Simulation summary

The (100) surface of KVO2(SO4)·3H2O [P21] (ending in O over H, 2 O and S) was studied in r2SCAN, where its E_surf equals 0.34 J m⁻².

A (101) slab of merwinite (tricalcium magnesium disilicate) (Ca termination above Ca2O2) was studied in r2SCAN, where its E_surf equals 1.22 J m⁻².

Within r2SCAN, the (0001) surface of W2N [P63/mmc] (ending in half a plane of N over W) is found to have an E_surf of 2.47 J m⁻².

Within r2SCAN, the (010) surface of Pd3B [Pnma] (ending in Pd over PdB) is found to have an E_surf of 1.57 J m⁻².

Within r2SCAN, a (110) slab of Heusler Co2ZrSn [Fm-3m, no. 225] (Co2ZrSn termination above Co2ZrSn) is found to have an E_surf of 1.95 J m⁻².

The (001) surface of HgCdTe2 [P-4m2] (ending in half a plane of Hg over Te) was studied in r2SCAN+rVV10, where its E_surf equals 0.23 J m⁻².

A (10-11) slab of CaCu5-type YbNi5 (a half layer of Ni termination above Ni and YbNi2) was studied in r2SCAN, where its E_surf equals 2.17 J m⁻².

A (131) slab of Ba5SrO6 [C2/m, no. 12] (Ba5SrO6 termination above Ba5SrO6) was studied in r2SCAN, where its E_surf equals 0.42 J m⁻².

A (103) slab of CaCr2P2 [I4/mmm, no. 139] (Cr termination above P) was studied in r2SCAN, where its E_surf equals 0.91 J m⁻².

Within r2SCAN, a (100) slab of NdIrIn2 [Cmcm, no. 63] (NdIrIn2 termination above NdIrIn2) is found to have an E_surf of 1.24 J m⁻².

The (001) surface of Sr3Al2O6 [I4/mmm] (ending in O over Sr) was studied in r2SCAN, where its E_surf equals 0.70 J m⁻².

Within r2SCAN, the (10-14) surface of Ca2SeS [R-3m] (ending in Ca2SeS over Ca2SeS) is found to have an E_surf of 0.47 J m⁻².

Within r2SCAN+rVV10, a (0001) slab of 2H-vanadium(IV) sulfide [P63/mmc, no. 194] (S termination above V) is found to have an E_surf of 0.19 J m⁻².

Within r2SCAN, a (10-10) slab of Zr5CuSn3 [P63/mcm, no. 193] (Sn termination above Zr) is found to have an E_surf of 1.44 J m⁻².

Within r2SCAN, a (001) slab of cerium oxytelluride (Ce2O2Te) [I4/mmm, no. 139] (a half layer of Te termination above Ce) is found to have an E_surf of 0.68 J m⁻².

Within r2SCAN, a (010) slab of Mg2Pd4Ga3 [C2/m, no. 12] (Mg2Pd4Ga3 termination above Mg2Pd4Ga3) is found to have an E_surf of 1.00 J m⁻².

A (110) slab of rutile-type zinc(II) fluoride (F termination above Zn2F2) was studied in r2SCAN, where its E_surf equals 0.59 J m⁻².

Within r2SCAN, a (001) slab of KNaNdNbO5 [P4/nmm, no. 129] (a half layer of K termination above O) is found to have an E_surf of 0.63 J m⁻².

A (10-14) slab of ScGa(BO3)2 [R-3, no. 148] (O termination above O and ScGaB2O2) was studied in r2SCAN, where its E_surf equals 0.92 J m⁻².

Within r2SCAN, a (100) slab of beta-Au2Al (a half layer of Au termination above a half layer of Au and Au) is found to have an E_surf of 1.20 J m⁻².

A (111) slab of Sr2CrMoO6 [C2/m, no. 12] (2 O termination above O) was studied in r2SCAN+U, where its E_surf equals 1.47 J m⁻².

Within r2SCAN, a (011) slab of CuMg2(PO4)2 [P-1, no. 2] (Mg termination above O) is found to have an E_surf of 0.93 J m⁻².

A (101) slab of BaLa2CoS5 [I4/mcm, no. 140] (a half layer of S termination above La) was studied in r2SCAN, where its E_surf equals 0.74 J m⁻².

A (010) slab of Ge5Te6 [C2/m, no. 12] (a half layer of GeTe2 termination above Ge) was studied in r2SCAN+rVV10, where its E_surf equals 0.34 J m⁻².

Within r2SCAN, the (110) surface of Pt3Ge [I4/mcm] (ending in half a plane of Pt over Pt) is found to have an E_surf of 1.71 J m⁻².

The (0001) surface of Sc2C [P-3m1] (ending in Sc over C) was studied in r2SCAN, where its E_surf equals 1.01 J m⁻².

Within r2SCAN, a (100) slab of Hf3NiSb7 [Pnma, no. 62] (Sb termination above Sb and Ni) is found to have an E_surf of 0.82 J m⁻².

Within r2SCAN, a (001) slab of LaZn4 [Cmcm, no. 63] (a half layer of Zn termination above LaZn2) is found to have an E_surf of 1.12 J m⁻².

The (111) surface of K2PtBr4 [P4/mmm] (ending in Br over K2PtBr2) was studied in r2SCAN+rVV10, where its E_surf equals 0.21 J m⁻².

Within r2SCAN, a (121) slab of ThCr2B6 [Immm, no. 71] (2 B termination above CrB) is found to have an E_surf of 2.29 J m⁻².

A (110) slab of spinel MgRh2O4 [Fd-3m, no. 227] (a half layer of O termination above a half layer of Rh, a half layer of O and MgRhO2) was studied in r2SCAN, where its E_surf equals 2.24 J m⁻².

Within r2SCAN+U, a (0001) slab of škáchaite (CaCo(CO3)2) (a half layer of Co termination above CO3) is found to have an E_surf of 0.86 J m⁻².